DFT results

Compound	Space group	System	Functional	Remark	Surface energy [J/m2]
CaAg4P2	P42/mnm	(001) surface, 8.2 Å film	PET-OMat-S (machine-learned potential)	-	0.63
(100)-oriented Mo$_{2}$W$_{2}$Ta$_{3}$ surface	No. 2	film 8.1 angstroms in thickness	rev-vdW-DF2	doubtful: it includes the strain energy of another functional's geometry	3.42
(010)-oriented ZrScSr$_{2}$O$_{6}$ surface	No. 14	film 8.7 angstroms in thickness	HISS	doubtful: it includes the strain energy of another functional's geometry	1.13
(0001)-oriented Rh$_{9}$TaPu$_{2}$ surface	No. 164	film 6.8 angstroms in thickness	r2SCAN	-	1.85
(010)-oriented Zn$_{2}$SrF$_{6}$ surface	No. 12	film 8.0 angstroms in thickness	r2SCAN	-	0.49
(11-20)-oriented CuY$_{2}$As$_{2}$ surface	No. 194	film 4.1 angstroms in thickness	r2SCAN	-	1.25
InSn3	P-6m2	(11-20) surface, 4.9 Å film	PBEsol	-	0.47
(10-10)-oriented GaCu$_{2}$Y$_{3}$Mg$_{3}$ surface	No. 189	film 19.3 angstroms in thickness	PET-OMat-S (machine-learned potential)	-	1.04
(001)-oriented IrCuS$_{2}$ surface	No. 12	film 12.2 angstroms in thickness	MACE-MPA-0+D3(BJ) (machine-learned potential)	-	1.05
(110)-oriented Zr$_{2}$ScMg surface	No. 25	film 10.3 angstroms in thickness	LDA	doubtful: it includes the strain energy of another functional's geometry	1.45
CsPSSe2	Immm	(110) surface, 5.7 Å film	HSE06	-	0.05
(001)-oriented Nb$_{4}$TaSe$_{2}$S$_{2}$ surface	No. 12	film 20.8 angstroms in thickness	BEEF-vdW	doubtful: it includes the strain energy of another functional's geometry	0.75
(100)-oriented CsPO$_{2}$H$_{2}$ surface	No. 62	film 12.7 angstroms in thickness	rSCAN	doubtful: it includes the strain energy of another functional's geometry	0.15
(311)-oriented antifluorite lithium oxide surface	-	film 5.5 angstroms in thickness	r2SCAN	-	1.57
(010)-oriented Mo$_{3}$Ti$_{4}$ surface	No. 8	film 7.9 angstroms in thickness	LDA	doubtful: it includes the strain energy of another functional's geometry	2.81
(11-20)-oriented Nb$_{4}$GeC$_{2}$Sb surface	No. 187	film 8.2 angstroms in thickness	PET-OMAD-S (machine-learned potential)	-	2.19